First-principles data

| crystal | system | theory | remark | initial-state average ICOHP of the back bonds to Si left unbroken, for surface Si that gains 1 added F neighbors [eV] | post-modification mean ICOHP of surviving Si-Si back bonds at surface Si bonded to 1 added F [eV] |
|---|---|---|---|---|---|
| Si(111), each top Si atom capped by one F, after adsorption of 6.9 F nm⁻² | 1.15 nm² cell | r2SCAN+rVV10 | a rebuilt layer, which a real surface needn't reach; from a provisional projection | -5.65 | -5.72 |